DFT results

Hg₂MgSe₃ (Imm2) was studied in r2SCAN+rVV10, where its calculated density equals 6.56 g/cc, its energy relative to the most stable decomposition products equals 36 meV/atom and its cohesive energy equals 2.52 eV/atom.